First-principles data

PBEsol gives an O atom occupying a N lattice site (O_N) in 2H-AlN (12.5% O) a lattice parameter along the a axis of 3.121 Å, a c lattice constant of 5.048 Å, a doped-site bond distance d_avg, averaged over the 4 nearest neighbours of 1.944 Å and a ΔV_atom/V_atom of 1.765 %.
SevenNet-l3i5 (machine-learned potential) predicts that the neutral H interstitial (H_i) in TiP-type ZrAs (32-atom cell, Zr-rich) has a formation energy of 0.41 eV.
r²SCAN gives the (010) surface of WRuO4 (Cmmm) (3.4 Å film) a near-Fermi-level density of states (DOS, window half-width ≈ 0.2 eV) of 0.848 states/eV per atom.
r²SCAN predicts that lanarkite-type MoPb2O5 has an effective mass of electrons of 1.04 m₀.